Calculated properties

With MACE-MPA-0 (machine-learned potential), we obtain for Ti2Ir3Ru3 [P-3m1, #164] a polycrystalline shear modulus in the Voigt-Reuss-Hill approximation of 98.70 GPa, a Hill-averaged Young's modulus of 263.4 GPa, a single-crystal elastic constant C11 of 434.8 GPa, a single-crystal elastic constant C12 of 211.0 GPa, a single-crystal elastic constant C13 of 171.3 GPa and a single-crystal elastic constant C33 of 416.8 GPa.
With PET-OMat-S (machine-learned potential), we obtain for Y2Mn2Ga2Si [C2/m, #12] a polycrystalline shear modulus in the Voigt-Reuss-Hill approximation of 31.54 GPa, a Hill-averaged Young's modulus of 83.15 GPa, a Poisson's ratio (Voigt–Reuss–Hill average) of 0.318, an isotropic aggregate V_P of 4.566 km s⁻¹, a v_t (polycrystal) of 2.358 km s⁻¹ and a Debye temperature Θ_D from the average sound velocity of 294.4 K.
Calculations on TiMoNiCo5 [Pmm2, #25] with EAM (force field) yield a polycrystalline shear modulus in the Voigt-Reuss-Hill approximation of 35.87 GPa, a Hill-averaged Young's modulus of 99.57 GPa, a Poisson's ratio (Voigt–Reuss–Hill average) of 0.388, an isotropic aggregate V_P of 4.853 km s⁻¹, a v_t (polycrystal) of 2.076 km s⁻¹ and a Debye temperature Θ_D from the average sound velocity of 301.8 K.
With PET-OMAD-S (machine-learned potential), we obtain for ordered GaAs0.8Sb0.2 [R-3m, #166] a polycrystalline shear modulus in the Voigt-Reuss-Hill approximation of 23.45 GPa, a Hill-averaged Young's modulus of 63.29 GPa, a single-crystal elastic constant C11 of 102.6 GPa, a single-crystal elastic constant C12 of 51.21 GPa, a single-crystal elastic constant C13 of 58.65 GPa and a single-crystal elastic constant C33 of 89.87 GPa.
With PET-OMat-S (machine-learned potential), we obtain for V2Ti4C3N3 [P3m1] a polycrystalline shear modulus in the Voigt-Reuss-Hill approximation of 145.0 GPa, a Hill-averaged Young's modulus of 368.1 GPa, a single-crystal elastic constant C11 of 480.7 GPa, a single-crystal elastic constant C12 of 140.1 GPa, a single-crystal elastic constant C13 of 117.0 GPa and a single-crystal elastic constant C33 of 709.4 GPa.
Calculations on CaYPTe [R3m, #160] with SevenNet-0 (machine-learned potential) yield a polycrystalline shear modulus in the Voigt-Reuss-Hill approximation of 28.71 GPa, a Hill-averaged Young's modulus of 73.09 GPa, a single-crystal elastic constant C11 of 92.23 GPa, a single-crystal elastic constant C12 of 33.36 GPa, a single-crystal elastic constant C13 of 36.74 GPa and a single-crystal elastic constant C33 of 85.11 GPa.
Calculations on Rb2Sn3Te5 [C2/m, #12] with r²SCAN yield a polycrystalline shear modulus in the Voigt-Reuss-Hill approximation of 8.27 GPa, a Hill-averaged Young's modulus of 21.34 GPa, a Poisson's ratio (Voigt–Reuss–Hill average) of 0.291, an isotropic aggregate V_P of 2.403 km s⁻¹ and a v_t (polycrystal) of 1.305 km s⁻¹.
Calculations on Pt2Ti3Si4 [P3m1, #156] with PET-OMat-S (machine-learned potential) yield a polycrystalline shear modulus in the Voigt-Reuss-Hill approximation of 30.50 GPa, a Hill-averaged Young's modulus of 84.40 GPa, a single-crystal elastic constant C11 of 126.6 GPa, a single-crystal elastic constant C12 of 102.2 GPa, a single-crystal elastic constant C13 of 118.0 GPa and a single-crystal elastic constant C33 of 218.3 GPa.
Calculations on AlSCl [P21/m, #11] with PET-OMat-S+D3(BJ) (machine-learned potential) yield a polycrystalline shear modulus in the Voigt-Reuss-Hill approximation of 9.43 GPa, a Hill-averaged Young's modulus of 23.39 GPa and a Poisson's ratio (Voigt–Reuss–Hill average) of 0.240.
Calculations on CdCl2-type CoCl2 [R-3m] with optB88-vdW yield a polycrystalline shear modulus in the Voigt-Reuss-Hill approximation of 12.60 GPa, a Hill-averaged Young's modulus of 33.12 GPa, a single-crystal elastic constant C11 of 67.65 GPa, a single-crystal elastic constant C12 of 32.09 GPa, a single-crystal elastic constant C13 of 13.18 GPa and a single-crystal elastic constant C33 of 36.17 GPa.
Calculations on SbFeO3 [R3c] with CHGNet 0.3.0 (machine-learned potential) (remark: not the ground state) yield a polycrystalline shear modulus in the Voigt-Reuss-Hill approximation of 23.21 GPa, a Hill-averaged Young's modulus of 62.44 GPa, a single-crystal elastic constant C11 of 122.8 GPa, a single-crystal elastic constant C12 of 78.68 GPa, a single-crystal elastic constant C13 of 35.49 GPa and a single-crystal elastic constant C33 of 87.31 GPa.
With GGA-PBEsol, we obtain for Au3I2ClBr6 [C2/m, #12] a polycrystalline shear modulus in the Voigt-Reuss-Hill approximation of 6.14 GPa, a Hill-averaged Young's modulus of 16.95 GPa, a Poisson's ratio (Voigt–Reuss–Hill average) of 0.381, an isotropic aggregate V_P of 2.271 km s⁻¹, a v_t (polycrystal) of 0.996 km s⁻¹ and a Debye temperature Θ_D from the average sound velocity of 107.3 K.
Calculations on AsSeF [P21] with SevenNet-0+D3(BJ) (machine-learned potential) yield a polycrystalline shear modulus in the Voigt-Reuss-Hill approximation of 5.00 GPa, a Hill-averaged Young's modulus of 12.91 GPa and a Poisson's ratio (Voigt–Reuss–Hill average) of 0.290.
With SevenNet-l3i5 (machine-learned potential), we obtain for FeRu5Sn6 [C2/m, #12] a polycrystalline shear modulus in the Voigt-Reuss-Hill approximation of 36.22 GPa, a Hill-averaged Young's modulus of 99.46 GPa, a Poisson's ratio (Voigt–Reuss–Hill average) of 0.373, an isotropic aggregate V_P of 4.463 km s⁻¹, a v_t (polycrystal) of 2.008 km s⁻¹ and a Debye temperature Θ_D from the average sound velocity of 250.0 K.
Calculations on Pt3Cd7 [Im-3m, #229] with SevenNet-0 (machine-learned potential) yield a polycrystalline shear modulus in the Voigt-Reuss-Hill approximation of 14.86 GPa, a Hill-averaged Young's modulus of 41.68 GPa, a single-crystal elastic constant C11 of 102.8 GPa, a single-crystal elastic constant C12 of 54.85 GPa, a single-crystal elastic constant C44 of 10.68 GPa and a Poisson's ratio (Voigt–Reuss–Hill average) of 0.402.
Calculations on ordered In0.25Ga0.75Sb0.25As0.75 [P3m1, #156] with PET-OMat-S (machine-learned potential) yield a polycrystalline shear modulus in the Voigt-Reuss-Hill approximation of 28.25 GPa, a Hill-averaged Young's modulus of 71.46 GPa, a single-crystal elastic constant C11 of 91.11 GPa, a single-crystal elastic constant C12 of 34.95 GPa, a single-crystal elastic constant C13 of 23.33 GPa and a single-crystal elastic constant C33 of 110.7 GPa.